According to ωB97M-V//ωB97X-D3(BJ), the gas-phase dissociation TeCl(OtBu)⁻ → TeCl + OtBu⁻ (remark: not checked against measurements) has a ΔE of dissociation at 0 K of 2.43 eV.
According to LAK on r2SCAN geometries, a Ga atom (bonded to 4 O; 3.58 Å from the defect) at interstitial H (charge -1; as H on metal; nearest metals Ga at 1.7 Å, Zn at 2.2 Å, In at 2.2 Å, Zn at 2.8 Å and In at 3.1 Å) in amorphous oxide with a metal composition of In:Ga:Zn = 1:1:2 (remark: such values missed their lab check; a learned potential made the glass; usually not the lowest form at this charge) has a NQCC C_Q for Ga-71 of 16.4 MHz.
According to r2SCAN+rVV10, SiH2I2 adsorbate on bixbyite In2O3(111) bearing 3.4 bridging F per nm² from fluorination (molecular adsorption, coverage 0.56 nm⁻²) (remark: partly dissociated, with a bond stretched by over 18%; at best metastable, as a reacted form is lower in r2SCAN+rVV10; a bond of the surface opens) has a surface distortion energy of 2.29 eV, a ΔE_def of the adsorbate of 2.25 eV, an E_int between the deformed adsorbate and surface of -6.45 eV, a dispersion component of the adsorption energy from the nonlocal correlation functional of -0.51 eV, a ΔZPVE upon adsorption of 0.04 eV and a largest harmonic wavenumber of the adsorbed species of 2315 cm⁻¹.
At the r²SCAN level, a freestanding 1.21 nm thick membrane with (110) surface orientation, made of cubic Rh (rhodium metal) [Fm-3m, No. 225] (9-atomic-layer slab, ordered H adsorption on the top side at a coverage of 9.8 × 10¹⁴ atoms/cm², conduction along [1-10] at 300 K) (remark: not checked against measurements; magnetic here, unlike the bulk, perhaps spuriously; functionals differ widely on its moments) shows a ballistic conductance normalised to width of 23.9 G₀/nm, a Sharvin conductance per unit cross section GSh/A of 1.53 ×10¹⁵ S/m², a ratio of ballistic conductance per cross-sectional area to that of the bulk of 0.661, a conductivity relative to bulk at the same constant relaxation time of 0.501, a percentage of ballistic conductance carried by majority-spin electrons of 52 % and a ballistic conductance relative to the clean film along the same crystal direction of 0.917.
At the LAK on r2SCAN geometries level, an O atom (bonded to 3 In and 1 Ga at 1.93 to 2.27 Å) in amorphous oxide with a metal composition of In:Ga:Zn = 3:2:1 (non-defective cell, melt-quench realization 4) (remark: such values missed their lab check; a learned potential made the glass) shows a ¹⁷O quadrupole coupling C_Q (eQV_zz/h) of 1.24 MHz.
At the DD-PBE0 on HSE06 geometries level, Be on Si's site next to F on C's site in 4H-SiC [P63mc] (4H polytype, charge 0, spin 1/2, on the hexagonal site of Si and the quasi-cubic site of C, about C1 symmetry, nucleus: Si with 4 C at 1.87 to 1.89 Å, 2.92 Å from the atom with the most spin) (remark: this charge is never the stable one) shows a spin density integrated over the atom's Voronoi cell of 0.028 electrons.
According to rev-vdW-DF2, the band of the rock of CH3 bonded to N (the 2nd highest in wavenumber of 4 such; one mode per cell) at the reacting site after the step SiMe3(NMe2) → SiMe3* + NMe2* on Mo(110) bearing 0.5 ML O at threefold hollow sites in a (2×1) arrangement (cell covering 1.1 square nanometres) (remark: such values missed their lab check in r2SCAN+rVV10; the product may have lower forms) has a band position (harmonic approximation) of 1111 cm⁻¹.
According to GGA-PBEsol, the 8-formula-unit perovskite BaZrO3 cell containing 1 Zr in place of Ba and 1 vacant Ba site (lowest-energy configuration found, zero stress, Pmm2, pseudocubic axes a ≤ b ≤ c) (remark: the same calculation in PBEsol on the r2SCAN+rVV10 structure missed its lab check) has a clamped-ion permittivity ε∞,a of 5.02, a high-frequency relative permittivity ε∞ in the b direction of 4.93 and an ε∞ along c of 4.73.
According to PBE0-D3(BJ) on r2SCAN+rVV10 geometries, the reaction Si-CH3 + HBr → Si-Br + CH4 of one molecule with one Si-CH3 bond in porous low-k organosilicate glass (SiCOH) with two methyl groups per three Si atoms (simulated as Si27C18O45H54) (3-bond average, typical sites) (remark: barely checked against measurements; the glass is a bond-switching model; probably about 0.2 eV too low, to judge by coupled cluster on molecules) has a ΔE‡ (relative to the separated gas molecule and glass) of 1.57 eV and an activation energy relative to the molecule's lowest-energy state next to the bond of 1.96 eV.
According to DD-PBE0 on HSE06 geometries, substitutional titanium on the gallium site complexed with interstitial oxygen in β-gallium(III) oxide [C2/m, No. 12] (charge 0, spin 1/2, on the Ga site with 6 O at a mean 2.00 Å, about C1 symmetry, nucleus: O with 1 Ti at 1.93 Å, 1 O at 1.97 Å and 1 Ga at 2.01 Å, part of the defect and with the most spin) (remark: this charge is never the stable one) has an isotropic ¹⁷O hyperfine constant A_iso of -35.2 MHz, an electron–nuclear dipolar coupling constant T for ¹⁷O (A∥ = A_iso + 2T) of -104 MHz, an electric quadrupole interaction constant eQV_zz/h of O-17 of -7.95 MHz and a spin density integrated over the atom's Voronoi cell of 0.621 electrons.
According to HSE, Cd on Hf's site in monoclinic HfO2 [P21/c] (charge -1, spin 1/2, about C1 symmetry, nucleus: O with 2 Hf at 2.08 to 2.13 Å, 1 O at 2.39 Å and 1 Cd at 2.46 Å, with the most spin) (remark: this charge is never the stable one) has an isotropic ¹⁷O hyperfine constant A_iso of -44.0 MHz, an electron–nuclear dipolar coupling constant T for ¹⁷O (A∥ = A_iso + 2T) of -110 MHz, an electric quadrupole interaction constant eQV_zz/h of O-17 of -13.0 MHz, an asymmetry parameter η of 0.31, a spin density integrated over the atom's Voronoi cell of 0.711 electrons and a Ns↑ − Ns↓ in the atom's PAW sphere of 0.011 electrons.
At the r2SCAN on r2SCAN+rVV10 geometries level, a surface O atom (bonded to H and 2 La, and to Zr of the adsorbate; donating an H bond to O; level with the adsorbate-free surface's top heavy atom; one of 2 alike) beside the adsorbed product of the step O-H* + ZrCl4 → O-ZrCl3* + HCl on hydroxylated hexagonal La2O3(0001) surface at a coverage of 10.0 OH nm⁻² (at a coverage of 0.83/nm²) (remark: one of several forms of this termination; the surface is metastable, as it has a lower form; the product may have lower forms; a little less sure, as it converged slowly) shows an O Bader charge (core-hole state, incl. hole charge) of -0.84 e.
At the HSE level, C on N's site next to C on Si's site in β-Si3N4 [P63/m] (in its lowest form at each charge) (remark: not checked against measurements) shows a (-/3-) thermodynamic transition level above the valence band edge of 4.72 eV, a pressure dependence of the (-1/-3) level above EV, d(ET − EV)/dP of 20 meV/GPa and a pressure coefficient of the energy separation from the (-1/-3) level up to the CBM of -6 meV/GPa.
According to r²SCAN, substitutional Cr on the Si site at the 90° Shockley partial dislocation in cubic Si (silicon) [Fd-3m, No. 227] (Burgers vector 1/6⟨112⟩, line along ⟨110⟩, glide plane (111), core structure: glide set, with the single-period reconstruction, one defect per 15.4 Å of line) has a shortest interatomic distance to Cr at the core in charge state -1 of 2.43 Å, a q_Löwdin(Cr) at the dislocation core, defect charge q = -1 of 0.72 e, a Hirshfeld μ(Cr), core site, charge state -1 of 3.10 μ_B, a lowest-energy site to core center distance (q = -1) of 0.6 Å and an excess Voronoi volume of its most stable site in the clean dislocation core, for charge state -1 of 0.0 %.
According to RPBE//rev-vdW-DF2, the reaction Mo(N(CH3)2)4* → Mo(CH3NCH2)(N(CH3)2)3* + H* on Si-terminated tetragonal MoSi2(112) has a transition-state energy referenced to the vapour-phase reactant of 0.92 eV.
At the r2SCAN ΔSCF level, an O atom (of a hydroxyl; neighbours Zn at 2.03 Å (which has 4 O), In at 2.17 Å (6 O), In at 2.40 Å (6 O); H at 1.000 Å; 1.0 Å from the defect) at two interstitial H from a split H2 (charge 0; as one H on metal and a hydroxyl; the metals nearest to either H are Zn at 1.6 Å, Zn at 2.4 Å, In at 2.5 Å, Zn at 2.6 Å and In at 2.7 Å) in amorphous In-Zn oxide (In:Zn = 2:1) (remark: a learned potential made the glass) shows an EB(O 1s) − ⟨EB(O 1s, defect-free film)⟩ of 1.72 eV.
At the transition-state theory with Eckart tunneling on PBE0-D3(BJ)//ωB97X-D3(BJ) level, the gas-phase protolysis Ga(CH3)2F + HF → Ga(CH3)F2 + CH4 (remark: the same calculation in ωB97M-V missed its lab check on rates) shows a log₁₀ of the second-order rate constant (cm³ molecule⁻¹ s⁻¹) in the infinite-pressure limit at 100 °C of -16.4, a log₁₀ of the second-order rate constant (cm³ molecule⁻¹ s⁻¹) in the infinite-pressure limit at 200 °C of -15.7, a log₁₀ of the second-order rate constant (cm³ molecule⁻¹ s⁻¹) in the infinite-pressure limit at 300 °C of -15.2 and a log₁₀ of the second-order rate constant (cm³ molecule⁻¹ s⁻¹) in the infinite-pressure limit at 400 °C of -14.8.
According to DFT-LDA, Tb-substituted polar orthorhombic HfO2 with Tb on 6.25% of cation sites and 1.56% of the O sites vacant to compensate it (stress-free, single Hf30Tb2O63 special quasirandom structure, collective polarization reversal through the Pbcm intermediate with oxygen crossing the cation planes) (remark: the same calculation in r2SCAN+rVV10 missed its lab check; real films switch at far lower fields) has an intrinsic coercive field from the maximum slope of the switching path, forward of 19.1 MV/cm and an intrinsic switching field from the maximum slope of the energy path, backward of 18.7 MV/cm.
At the r2SCAN+rVV10 level, initially bare rutile SnO2(110), after adsorbing 4.7 HF per nm² (1.29 nm² cell) (remark: from a provisional projection; sensitive to the slab's thickness) shows an arithmetic mean of the H-O ICOHP over added H atoms bonded to 1 O of -9.06 eV and a mean ICOBI per H–O bond, added H with 1 O neighbors of 0.72.
At the r²SCAN level, an O atom (bonded to 3 Ga and 1 Zn; 2.92 Å from the defect) at interstitial H (charge +1; as a hydroxyl; nearest metals Zn at 2.5 Å, Ga at 2.5 Å, Ga at 2.6 Å, Zn at 2.6 Å and Ga at 2.7 Å) in amorphous oxide with a metal composition of In:Ga:Zn = 1:4:1 (remark: such values missed their lab check; a learned potential made the glass) shows a ¹⁷O quadrupole coupling C_Q (eQV_zz/h) of 3.95 MHz and an electric field gradient asymmetry parameter of 0.65.
According to RPBE//r2SCAN+rVV10, the reaction O-H* + O-Al(acac)2* → (O)2Al(acac)* + Hacac (later ligand exchange; following O-H* + Al(acac)3 → O-Al(acac)2* + Hacac; the grafted Al is bonded to one O and two OH of the surface) on hydroxylated α-Al2O3(0001) (15.3 bridging OH nm⁻²) (calculated in a cell of 1.37 square nanometers) (remark: r2SCAN+rVV10 missed its lab check on barriers; the path ends above the lowest product, and the step's own rise may be far lower) has a largest energy rise from any state to any later state along the reaction coordinate, including product desorption of 1.04 eV.
At the rev-vdW-DF2 level, subsurface interstitial O under the Si/Ti-terminated C54-TiSi2(131) surface (axes a < b < c, the most weakly bound atom of an adsorbed layer of 5.4 O atoms/nm² (4 per cell), with the others left on the surface, most stable site 2.15 to 4.3 Å deep) shows a Δz of O from the topmost clean-surface atoms (positive outward) of -2.87 Å, a shortest O–Si distance of 1.75 Å, a shortest O–Ti distance of 1.99 Å, a distance between O and its nearest O neighbour in the adsorbed layer of 4.00 Å and a partial charge on O from Bader analysis of -1.65 e.
At the RPBE on r2SCAN geometries level, Cr migration by the vacancy mechanism in Ni2Al3 [P-3m1] (on Ni's site, paired with a vacancy of Ni) (remark: not checked against measurements; an upper bound; activation energies built on it missed their lab check) shows a barrier to migration parallel to the (001) plane of 2.30 eV, an upper-bound activation energy for migration in three dimensions of 2.38 eV and an E_saddle,max (solute hops) − E_min (solute–vacancy pair) of 2.03 eV.
At the r²SCAN level, substitutional aluminum on the yttrium site complexed with substitutional germanium on the yttrium site in C-type yttria (-1 charge state, on two yttrium sites, one coordinated by 6 O at 2.25 to 2.33 Å and the other by 6 O at 2.28 Å) (remark: such values missed their lab check, which had only other elements) shows an Y 3d EB(defective) − EB(pristine) in the initial-state picture for an atom 2.8 Å from the defect centre of -0.15 eV, an Y 3d EB(defective) − EB(pristine) in the initial-state picture for an atom 3.2 Å from the defect centre of -0.46 eV, an Y 3d EB(defective) − EB(pristine) in the initial-state picture for an atom 4.7 Å from the defect centre of -0.22 eV, an yttrium 3d initial-state core-level shift (CLS) in binding energy with respect to the pristine crystal, for the one atom with the lower value among 2 inequivalent types 4.9 Å from the center of the defect of -0.60 eV, an initial-state Y 3d core-level binding energy shift relative to the pristine crystal for an atom 4.9 Å from the defect center (higher value of 2 inequivalent site types at that distance) of -0.35 eV and an Y 3d EB(defective) − EB(pristine) in the initial-state picture for an atom 5.4 Å from the defect centre of -0.18 eV.
According to DD-PBE0 on HSE06 geometries, substitutional aluminum on the magnesium site complexed with substitutional nitrogen on the oxygen site in cubic MgO (magnesia) [Fm-3m, No. 225] (charge +1, spin 1/2, about C2v symmetry, nucleus: Mg with 5 O at 2.10 to 2.11 Å and 1 N at 2.24 Å, 2.24 Å from the atom with the most spin) has a CQ(²⁵Mg) of 0.96 MHz and a spin density integrated over the atom's Voronoi cell of -0.003 electrons.
According to HSE06 on r2SCAN geometries, a Zn atom (bonded to 4 O; 3.42 Å from the defect) at interstitial H (charge -1; as H on metal; nearest metals Zn at 1.7 Å, In at 1.9 Å, In at 2.8 Å, Zn at 2.8 Å and Zn at 2.9 Å) in indium zinc oxide (amorphous, 1 In per 5 Zn) (remark: such values missed their lab check; a learned potential made the glass; usually not the lowest form at this charge) has a ⁶⁷Zn C_Q of -26.4 MHz.
At the binary-encounter-Bethe (BEB) theory on G0W0 levels//ωB97X-D3(BJ) level, gaseous Ga(SiMe3)Cl2 (name: dichloro(trimethylsilyl)gallium) (remark: this method missed its lab check) shows a σ_max (total electron-impact ionization) of 22.6 Å².
According to rev-vdW-DF2, an ordered monolayer of the carboxylic acid C7H6O2 (R-COOH → RCOO* + ½ H2, R = phenyl) on clean Ag(111) (1-molecule cell, 3.47 molecules/nm²) (remark: not checked against measurements) has a reaction energy per molecule relative to the uncoated surface and gas-phase molecules (negative = favorable) of -0.48 eV, an areal reaction energy ΔE/A (uncoated surface and gas as reference, ΔE < 0 favorable) of -1.7 eV/nm² and a work function of the surface without the monolayer of 4.76 eV.
According to HSE, substitutional gold on the germanium site in rutile germania (charge -1, spin 1, about D2h symmetry, nucleus: O with 3 Ge at 1.85 to 1.90 Å, 4.39 Å from the atom with the most spin, mean of 2 alike) has an atomic p spin population ρp (PAW sphere) of 0.009 electrons.
According to r2SCAN on HSE06 geometries, substitutional carbon on the silicon site complexed with substitutional zirconium on the silicon site in α-quartz silicon dioxide (charge +1, spin 1/2, about C1 symmetry, nucleus: O with 1 Si at 1.68 Å, with the most spin) has an electric quadrupole interaction constant eQV_zz/h of O-17 of -14.8 MHz and a spin density integrated over the atom's Voronoi cell of 0.875 electrons.
At the ωB97M-V//ωB97X-D3(BJ) level, gaseous VEt4 (name: tetraethylvanadium) shows a proportion of V 3d character in the vertically ionised molecular orbital of 93 % and an RMS radius of the vertically ionized orbital of 1.1 Å.
According to r2SCAN+rVV10//rev-vdW-DF2, SiH2I on CoSi(100), Co/Si-terminated, precovered with EtCp at 1.9 nm⁻² (1.56 nm² of surface per periodic cell) (remark: the same calculation in rev-vdW-DF2 missed its lab check on clean surfaces; the slab's lower magnetic state isn't used; the clean surface's cell may differ in width) has a change in adsorption energy relative to the clean surface (positive = weaker binding) of -0.03 eV.